Computed values

* ZnVO3 in P-1, triclinic, (001) face, slab thickness = 19.9 Å: vdW-DF-C09 valence band maximum below the vacuum level 4.33 eV
* IrNiCuAl, thin film exposing the (110) face, thickness ≈ 8 Å, Co substituted for the outermost Al: HSE06 theoretical band gap 0.00 eV
* Ga6AlSn in P4/mmm, tetragonal, neutral gallium monovacancy (next to 4 Al and 8 Ga), 32 atoms per supercell: LDA (remark: doubtful) average DOS within approximately ±0.4 eV of the Fermi level 0.480 states/eV per atom
* CoCu4Al5 in C2/m, monoclinic, (010) face, slab thickness = 8.0 Å: r2SCAN mean nearest-neighbour distance 2.425 Å, extent of the slab's atomic coordinates along the surface normal 6.197 Å, minimum atomic pair distance r_min 2.351 Å
* In3GaP2Sb2 in R3m, rhombohedral, substitutional silicon impurity at the gallium site, 1 in every 4 substituted: r²SCAN+SOC average DOS within approximately ±0.4 eV of the Fermi level 0.148 states/eV per atom
* potassium hexafluorophosphate in R-3, rhombohedral, (11-20) face, slab thickness = 3.7 Å: PBEsol electron affinity χ 1.62 eV
* Mg2Si in Pnma, Sn substituting for Mg (12-fold site), 1 in 16: PBEsol average DOS within approximately ±0.4 eV of the Fermi level 0.248 states/eV per atom
* Zn2GaPN4 in I-4, tetragonal, (100) face, slab thickness = 4.5 Å: r2SCAN surface energy σ 2.50 J m-2